First-principles data

- F6Li2Nb in P-31m, trigonal, (10-10) facet, 17.1 Å thin film: r²SCAN surface formation energy 0.36 J/m2
- Sc2VC2 in C2/c, (110) surface, 9.1 Å film: HSE density of states within about 0.2 eV of the Fermi energy 0.457 states/eV per atom
- BiF6Rb in R-3, rhombohedral, neutral F vacancy (V_F), 24-atom cell, chemical potentials of the pure elements: GGA-PBEsol E_form 2.33 eV
- SScTe in Cmcm, orthorhombic, neutral interstitial O (O_i), supercell of 36 atoms: r²SCAN density of states within about 0.4 eV of the Fermi energy 0.192 states/eV per atom
- AlTa3 in Cmcm, orthorhombic, (001) facet, 4.7 Å thin film: v2-sregTM density of states within about 0.2 eV of the Fermi energy 1.214 states/eV per atom
- Ge2NbSc2Ta in P-4m2, tetragonal, (001) facet, 7.4 Å thin film: r²SCAN surface formation energy 1.14 J/m2
- Pd2Si2Sr in I4/mmm, tetragonal, (100) facet, 4.3 Å thin film: AM05 work function Φ 3.16 eV
- Br4CaNa2 in C2/m, monoclinic: PET-OMat-S (machine-learned potential) formation energy -1.88 eV atom⁻¹
- Ga5PtSc3 in P-62m, hexagonal, (10-10) facet, 5.7 Å thin film: r2SCAN+SOC (remark: doubtful: it includes the strain energy of another functional's geometry) surface formation energy 1.63 J/m2
- Pd3SiSr3 in P-1, triclinic, neutral Pd vacancy (V_Pd) (next to 2 Pd), 28-atom cell, chemical potentials of the pure elements: PET-OMat-S (machine-learned potential) E_form 1.25 eV
- AgCo3 in P-6m2, hexagonal: PBEsol+DMFT largest long-lived d-shell local moment in the paramagnetic state 1.064 μB, largest equal-time local magnetic moment of any d shell 1.697 μB
- BaGaZn in P-6m2, hexagonal, Ga-site Si (Si_Ga), site fraction 1/8: HSE density of states within about 0.4 eV of the Fermi energy 0.567 states/eV per atom
- Mo6Ta2W, slab model of the (100) surface, roughly 12 angstroms thick, using the ordered phase's crystallographic axes, outermost molybdenum atoms replaced by niobium: HISS+SOC calculated bandgap energy 0.00 eV
- Cl6CrNaTl2 in P-3m1, trigonal, (11-20) facet, 10.3 Å thin film: r²SCAN ionization potential 6.96 eV
- Cu5Al4 in I4/mmm, (110) surface, 22.2 Å film: r2SCAN+rVV10 work function Φ 4.58 eV
- CoIr2Ru in I4/mmm, tetragonal: vdW-DF2 calculated bandgap energy 0.00 eV